Simulation summary

Crystal	Case	Method	Remark	Reaction energy per additional molecule as coverage goes from 3.97 to 4.54 nm⁻² (negative if favourable) [eV]	Reaction energy per additional molecule as coverage goes from 4.54 to 5.29 nm⁻² (negative if favourable) [eV]
bare Ru(0001)	ordered monolayer of the carboxylic acid C3H6O2 (R-COOH → RCOO* + ½ H2, R = ethyl)	r²SCAN+rVV10 on rev-vdW-DF2 geometries	not checked against measurements; a small difference, which magnifies errors	-2.6	-1.5